Calculated properties

MoSSe/MoSSe bilayer whose lower layer has its Se side up and upper layer its Se side down (S-Mo-Se then Se-Mo-S from the bottom), sliding from AbA BcB to AbA CaC, at +4% biaxial strain, sites lettered from the bottom, anions in capitals by optB86b-vdW (remark: not checked against measurements; sensitive to the choice of valence shells) -> shear domain-wall energy per unit length in the FK model 0.836 eV/nm, γ_DW (tensile, Frenkel-Kontorova) 1.353 eV/nm, tensile soliton width (Frenkel-Kontorova model) 5.47 nm
amorphous indium gallium zinc oxide with an atomic ratio of In:Ga:Zn = 5:1:6, H atom (of a hydroxyl; nearest O at 0.976 and 2.04 Å; its O has Zn at 1.94 Å (which has 4 O), In at 2.14 Å (5 O)) at interstitial H (charge -1; as a hydroxyl; nearest metals Zn at 2.3 Å, In at 2.5 Å, Ga at 2.8 Å, In at 3.0 Å and Zn at 3.2 Å) by HSE06 on r2SCAN geometries (remark: such values missed their lab check, which had only other elements; a learned potential made the glass; it may ionize in a larger cell; metals trap two of the electrons, and in HSE06 such forms are almost never as stable as charge +1; includes a lasting rearrangement of the glass) -> ²H QCC (C_Q) 0.265 MHz, quadrupolar asymmetry 0.08
a-Si3N4 carrying 4.3 F and 4.3 NH per square nanometre, surface N atom (bonded to H and Si, and to W of the adsorbate; level with the adsorbate-free surface's top heavy atom) beside reacted WF6 (split into F5W (on N) and F (on Si)), coverage 0.86 per nm² by r2SCAN ΔSCF on r2SCAN+rVV10 geometries (remark: its lab check passed, but had no case like this; one small patch, and a learned potential made the glass; the surface is metastable, as it has a lower form; other products may be lower) -> BE(N 1s) relative to E_vac of the surface prior to adsorption (single-line experimental calibration) 403.51 eV, N 1s relative binding energy (substrate line set to zero) 0.69 eV, N 1s initial-state shift vs. the substrate line 0.63 eV, N 1s final-state shift vs. the substrate line 0.06 eV
gaseous Sn(OH)(acac), name: (acetylacetonato)(hydroxo)tin by G0W0@ωB97X-D3(BJ)//ωB97X-D3(BJ) (remark: not checked against measurements) -> binding energy of the occupied level numbered 8 from the HOMO, degenerate sets counted once 13.6 eV, binding energy of the occupied level numbered 9 from the HOMO, degenerate sets counted once 14.0 eV, binding energy of the occupied level numbered 10 from the HOMO, degenerate sets counted once 14.6 eV, binding energy of the occupied level numbered 11 from the HOMO, degenerate sets counted once 14.7 eV, binding energy of the occupied level numbered 12 from the HOMO, degenerate sets counted once 15.0 eV, binding energy of the occupied level numbered 13 from the HOMO, degenerate sets counted once 15.3 eV
Hf(NH)Cl2 adsorbed on Hf/N-terminated HfN(100) by r2SCAN+rVV10//rev-vdW-DF2 (remark: the same calculation in rev-vdW-DF2 missed its lab check) -> formation energy relative to Hf(s), HCl(g), NH3(g) and H2(g) -6.51 eV
Si_Ga substitutional defect near the Si3N4/GaN interface, polar-face model, 4.0 Å into the GaN from interface 2, the N face, (000-1), of GaN against Si3N4, at a site bonded to 4 N, Fermi level at the VBM of GaN, against Si and α-Ga by HISS (remark: one site in one model; a hybrid's energy for a metal is a doubtful reference; not checked against measurements) -> defect formation energy in charge state +1 -3.64 eV
the reaction Mo((CH3)3CN)2(N(CH3)2)2* → Mo((CH3)3CN)2(N(CH3)2)* + N(CH3)2* on Si-terminated tetragonal MoSi2(112) precovered with 1.8 (CH3)3CN per nm², 1.65 nm² cell by rev-vdW-DF2 (remark: this method missed its lab check on clean surfaces' barriers; the barrier may be far too high, as the path may not begin at the reactant's lowest pose; the surface itself rearranges; the layer rearranges into a higher form than its reference, and a lower one may exist) -> E_TS relative to the gas-phase reactant -0.54 eV
clean NiAl(110) surface after uptake of 8.7 N atoms/nm², 0.92 nm² cell by r2SCAN+rVV10 (remark: a rebuilt layer, which a real surface needn't reach; from a provisional projection) -> initial mean ICOHP of the Al–Ni back bonds that survive modification, for surface Al that ends up lifted and bonded to 3 added N -1.56 eV, avg. intact Al-Ni back-bond ICOHP (after modification, lifted surface Al bonded to 3 added N) -0.69 eV
vanadium in place of an niobium atom in amorphous Ni60Nb40, mean over sites by RPBE on r2SCAN geometries (remark: not checked against measurements; a learned potential made the glass; only 2 sites gave a value; sites were chosen for an easy hop of the host's atom) -> E_b(solute–V_Nb), neighbouring pair, positive for attraction -0.08 eV, vacancy-mediated migration barrier into an adjacent Nb vacancy 0.81 eV
Al(CH3CH(CH2)CH3)3 adsorbed on Al-terminated RuAl(100) precovered with 6.2 CO per nm², 1.61 nm² cell by RPBE//rev-vdW-DF2 (remark: the same calculation in rev-vdW-DF2 missed its lab check on clean surfaces; the layer rearranges into a higher form than its reference, and a lower one may exist; an adsorbed state may be short-lived; it binds differently on the clean surface) -> change in adsorption energy relative to the clean surface (positive = weaker binding) 1.22 eV
SiC in F-43m, Nb on Si's site at the Si core of the Lomer edge dislocation, Burgers vector 1/2⟨110⟩, line along ⟨110⟩, glide plane (001), core structure: 5/7 ring, one defect per 12.3 Å of line by dielectric-dependent r2SCAN hybrid on r2SCAN geometries (remark: the same calculation in r2SCAN missed its lab check in Si; the crystal between the cell's cores is strongly sheared) -> dislocation binding energy of the defect with charge +1, positive if attractive 1.52 eV
H diffusion along the coincidence interface of Cu(111) with Al-terminated α-Al2O3(0001), matched at 13:4 surface cells, rotated by 13.9°, Al2O3 strained by -4.2% and -4.2% by PBEsol (remark: the same calculation in r2SCAN missed its lab check; an idealized interface; the cell's two interfaces act on each other across the thin layer) -> segregation energy from the Cu lattice interior, most stable bulk site as reference (negative = stable segregation) -0.52 eV
amorphous InGaZnO4 of low density (5.53 g/cm³), O atom (bonded to 2 Ga and 1 Zn; 2.56 Å from the defect) at an O vacancy holding two H (charge 0; as two H on metals; the missing O was bonded to 3 In and 1 Ga; nearest metals Ga at 1.9 Å, In at 2.3 Å, In at 2.4 Å, In at 2.8 Å and Zn at 3.3 Å) by HSE06 on r2SCAN geometries (remark: such values missed their lab check; a learned potential made the glass; includes a lasting rearrangement of the glass) -> ¹⁷O QCC (C_Q) 5.40 MHz
initially clean Au(100) after adsorption of 11.9 S atoms per nm², reaction 1/2 S2(g) → S(surface), 1.34 nm² cell by r2SCAN+rVV10 (remark: this method missed its lab check; a rebuilt layer, which a real surface needn't reach) -> ΔE_r averaged over coverage from 0 to this value -0.94 eV, average ΔE of reaction over the coverage range from 8.9 per nm² to the present coverage -0.59 eV
diamond cubic Si in Fd-3m, Mo on Si's site, charge -1, 1 unpaired electron by HSE06 (remark: from a small supercell, whose images affect the defect strongly) -> Mo–Si distance to the 4 nearest Si neighbors 2.40 Å
reactant complex of the gas-phase abstraction Al(CH3CH(CH3)O)(CH3)2 + H → Al(CH3CH(CH2)O)(CH3)2 + H2, doublet by ωB97X-D3(BJ) -> C–H separation for the bond that undergoes scission in the reaction 1.10 Å, bond order (Mayer) of the C–H bond broken on going from reactants to products 0.97, H–H distance (bond formed in the reaction) 3.76 Å, H–H Mayer bond order (bond formed in the reaction) 0.00
elementary step HCOOH* → HCO* + OH* on Ir(211) at an F precoverage of 12.8 nm⁻², 1.09 nm² cell by harmonic transition-state theory on r2SCAN+rVV10//rev-vdW-DF2 (remark: the same calculation in rev-vdW-DF2 missed its lab check on clean surfaces' barriers; the barrier may be too high, as the path starts above the reactants' lowest state; the layer rearranges into a higher form than its reference, and a lower one may exist) -> base-10 logarithm of the forward reaction rate constant in s⁻¹ at 200 °C -3.5, base-10 logarithm of the forward reaction rate constant in s⁻¹ at 300 °C -0.8, base-10 logarithm of the forward reaction rate constant in s⁻¹ at 400 °C 1.1, log₁₀ of the reaction probability per gas-surface collision at 300 °C, without blocking by the layer -6.6
VN in P-6m2, Ni migration by the vacancy mechanism, on V's site, paired with a vacancy of V by optB86b-vdW on r2SCAN geometries (remark: not checked against measurements) -> binding energy of the solute–vacancy pair (positive values mean binding) 0.31 eV
cubic wolfram in Pm-3n, gold impurity atoms dissolved by RPBE on r2SCAN geometries (remark: the same calculation in r2SCAN missed its lab check on differences between solutes) -> equilibrium E_a for diffusion via vacancies, from the ground-state site 6.20 eV
monoclinic ZrO2 in P21/c, Co on Zr's site, charge +1, spin 2, about C1 symmetry, nucleus: O with 1 Co at 2.02 Å and 3 Zr at 2.17 to 2.51 Å, 2.02 Å from the atom with the most spin by DD-PBE0 on HSE06 geometries (remark: a lower, rearranged state exists; the ground state is unsure) -> a_iso(¹⁷O) -4.30 MHz, anisotropic ¹⁷O hyperfine coupling constant b (A∥ = a + 2b) -1.69 MHz, quadrupolar coupling constant χ of oxygen-17 -4.80 MHz, N↑ − N↓ in the atom's Voronoi cell -0.008 electrons
In-Zn-O in the amorphous phase (In:Zn at. ratio 2:1), In atom (bonded to 6 O; to 5 O without the defect; 2.54 Å from the defect) at two interstitial H from a split H2 (charge 0; as one H on metal and a hydroxyl; the metals nearest to either H are Zn at 1.6 Å, Zn at 2.4 Å, In at 2.5 Å, Zn at 2.6 Å and In at 2.7 Å) by r²SCAN (remark: such values missed their lab check, which had only other elements; a learned potential made the glass; the sign means little, as η is near 1) -> quadrupole coupling constant C_Q of ¹¹⁵In 112 MHz, quadrupolar asymmetry 0.90
cubic ordered In0.25Al0.75P in P-43m, Ag_In, an ordered alloy by HSE06 -> nearest-neighbor Ag-P distance (charge state +1) 2.51 Å, silver displacement from the lattice site in the +1 charge state 0.01 Å, nearest-neighbor Ag-P distance (charge state 0) 2.45 Å, silver displacement from the lattice site in the 0 charge state 0.08 Å, nearest-neighbor Ag-P distance (charge state -1) 2.47 Å, silver displacement from the lattice site in the -1 charge state 0.02 Å
dissociation of adsorbed N2H4 into adsorbed NH2NH and H on Ru(10-15) at an EtCp precoverage of 1.8 nm⁻², 1.69 nm² cell by optB88-vdW//rev-vdW-DF2 (remark: not checked against measurements) -> ΔE_r (each adsorbed species calculated separately) -0.80 eV
the reaction SiBr2I2* → SiBr2I* + I* on Si/Ti-terminated C54-TiSi2(131) (axes a < b < c) by r2SCAN+rVV10//rev-vdW-DF2 (remark: the same calculation in rev-vdW-DF2 missed its lab check; it probably has a faster way to split; a reactant or product has no intact minimum; further bonds break past the saddle) -> E_TS relative to the gas-phase reactant -2.63 eV
gaseous P(SiH3)2, name: bis(silyl)phosphorus by binary-encounter-Bethe (BEB) theory on G0W0 levels//ωB97X-D3(BJ) (remark: this method missed its lab check) -> peak electron-impact TICS 13.5 Å²
orthorhombic antimony(III) selenide, Te_Se, on the 4c site with 3 Sb neighbours at a mean 2.87 Å by r2SCAN+rVV10 -> Bader charge of the Te atom in charge state +2 0.02 e, Bader charge of the Te atom in charge state 0 -0.41 e
one-layer AgSbP2S6 sheet adopting the CuInP2S6 structure, uniform polarization reversal at fixed lattice by LDA (remark: not checked against measurements) -> barrier to ferroelectric switching 14.93 meV per 10-atom cell
solid Mo(C11H19N2)4 (C11H19N2 has SMILES CC(C)(C)c1cc(C(C)(C)C)[n-]n1), molecular crystal, space group C2/c, 2 formula units per primitive cell by PBE0-D4//rev-vdW-DF2 (remark: the same calculation in rev-vdW-DF2 missed its lab check on differences between like compounds) -> energy of sublimation in the static-lattice approximation 154.0 kJ/mol, enthalpy of sublimation at 298 K, estimated as the static sublimation energy minus 2RT 149.1 kJ/mol, D4 dispersion contribution to the static sublimation energy 193.9 kJ/mol
wurtzite GaN in P63mc, Mo on Ga's site, charge +2, spin 1/2, about Cs symmetry, nucleus: Ga with 4 N at 1.91 to 2.02 Å, 3.25 Å from the atom with the most spin, mean of 2 alike by DD-PBE0 on HSE06 geometries -> ⁶⁹Ga nuclear quadrupole coupling eQV_zz/h 27.1 MHz, N↑ − N↓ in the atom's Voronoi cell 0.010 electrons
α-cristobalite SiO2(101) terminated by 4.9 non-geminal single silanol groups per nm², reaction O-Mn(iPr-amd)* + HCOOH → O-Mn(O2CH)* + HiPr-amd (co-reactant's ligand exchange; following O-H* + Mn(iPr-amd)2 → O-Mn(iPr-amd)* + HiPr-amd; the grafted Mn is bonded to one O and one OH of the surface; iPr-amd = N,N'-diisopropylacetamidinato), 1.63 nm² cell by RPBE//r2SCAN+rVV10 (remark: r2SCAN+rVV10 missed its lab check on barriers; no saddle was found; the barrier from the intact adsorbed state is unknown) -> overall barrier height, largest energy difference between any state and a later, higher one, counting desorption 0.31 eV
beryllium-doped ZrO2 in the polar Pca2_1 phase, Be on 3.12% of cation sites with compensating V_O on 1.56% of O sites, (001) film at -2% biaxial strain, one quasi-random Zr31BeO63 cell, uniform polarization reversal with the polar and spacer layers swapping roles by HSE06 on r2SCAN+rVV10 geometries (remark: not checked against measurements) -> polarization reversal barrier 22.4 meV per formula unit
vitreous Al3O3N, reaction Al-O + HCl → Al-Cl + H-O of one molecule with one Al-O bond, at one 1.76 Å bond picked as typical, with the attacked Al bonded to 2 O and 2 N, and the leaving O to 3 Al at angles of 93° and 137° to the bond by r2SCAN on r2SCAN+rVV10 geometries (remark: the same calculation in r2SCAN+rVV10 missed its lab check on reaction energies; a learned potential made the glass; other bonds change too; the search is unsure in glasses with a metal; the attacked bond doesn't fully break) -> net reaction energy E_rxn (reference: molecule in vacuum and empty glass matrix, negative values favorable) 2.33 eV